DFT results

| Compound | Space group | Case | Method | Remark | Result |
|---|---|---|---|---|---|
| monoclinic O2Zr | - | Mn_Zr defect, charge +2, spin 1/2, about C1 symmetry, nucleus: O with 1 Mn at 2.00 Å and 3 Zr at 2.21 to 2.64 Å, 2.0 Å from the atom with the most spin | PBEsol on HSE06 geometries | the ground state is unsure; may be spin-contaminated | Fermi contact hyperfine coupling a_iso of ¹⁷O 9.24 MHz; electron–nuclear dipolar coupling constant T for ¹⁷O (A∥ = A_iso + 2T) -12.1 MHz; ¹⁷O quadrupole coupling constant -2.56 MHz; net unpaired spin inside the atomic Voronoi polyhedron -0.064 electrons |
| α-Al2O3 | No. 167 | Zn_Al-V_O, charge +2, spin 1/2, about C1 symmetry, nucleus: O with 4 Al at 1.86 to 1.98 Å, 5.9 Å from the atom with the most spin | r2SCAN on HSE06 geometries | in a test radical the isotropic part was over 25% off the all-electron value | Fermi contact hyperfine coupling a_iso of ¹⁷O -6.03 MHz; electron–nuclear dipolar coupling constant T for ¹⁷O (A∥ = A_iso + 2T) -5.71 MHz |
| baddeleyite-type HfO2 | - | Ca_Hf-V_O, charge +1, spin 1/2, on the O site with 3 Hf at a mean 2.08 Å, about C1 symmetry, nucleus: O with 2 Hf at 1.98 to 2.06 Å and 1 Ca at 2.25 Å, 2.81 Å from the atom with the most spin | PBEsol on HSE06 geometries | this charge is never the stable one | Fermi contact hyperfine coupling a_iso of ¹⁷O -5.42 MHz; electron–nuclear dipolar coupling constant T for ¹⁷O (A∥ = A_iso + 2T) -11.8 MHz; ¹⁷O quadrupole coupling constant 1.77 MHz; net unpaired spin inside the atomic Voronoi polyhedron 0.075 electrons |
| quartz (O2Si) | No. 154 | As_Si-Hf_Si, charge 0, spin 1/2, about C1 symmetry, nucleus: O with 1 Si at 1.62 Å and 1 As at 1.79 Å, 1.79 Å from the atom with the most spin | PBEsol on HSE06 geometries | this charge is never the stable one | Fermi contact hyperfine coupling a_iso of ¹⁷O -122 MHz; electron–nuclear dipolar coupling constant T for ¹⁷O (A∥ = A_iso + 2T) -30.2 MHz; ¹⁷O quadrupole coupling constant -6.09 MHz; net unpaired spin inside the atomic Voronoi polyhedron 0.184 electrons |
| HfZrO4 | Pc | Ta on Hf's site next to a vacancy of O, polar orthorhombic phase, Hf and Zr in alternate (001) planes, charge -2, spin 1/2, on the O site with 1 Hf and 2 Zr at a mean 2.11 Å, about C1 symmetry, nucleus: O with 1 Hf at 2.05 Å, 1 Ta at 2.12 Å and 1 Zr at 2.15 Å, 2.12 Å from the atom with the most spin | DD-PBE0 on HSE06 geometries | - | Fermi contact hyperfine coupling a_iso of ¹⁷O -5.00 MHz; electron–nuclear dipolar coupling constant T for ¹⁷O (A∥ = A_iso + 2T) -4.55 MHz; net unpaired spin inside the atomic Voronoi polyhedron 0.045 electrons |
| β-Ga2O3 | C2/m | Fe on Ga's site next to Zn on Ga's site, charge +2, spin 3, on the Ga site with 4 O at a mean 1.84 Å and the Ga site with 6 O at a mean 2.00 Å, about C1 symmetry, nucleus: O with 2 Ga at 1.90 to 2.03 Å and 1 Zn at 1.98 Å, 3.63 Å from the atom with the most spin | HSE | the ground state is unsure | Fermi contact hyperfine coupling a_iso of ¹⁷O -12.8 MHz; electron–nuclear dipolar coupling constant T for ¹⁷O (A∥ = A_iso + 2T) -17.5 MHz; ¹⁷O quadrupole coupling constant -8.58 MHz; asymmetry parameter of the electric-field-gradient (EFG) tensor 0.33; net unpaired spin inside the atomic Voronoi polyhedron 0.665 electrons; net s-electron spin within the atom's projector augmented-wave sphere 0.014 electrons |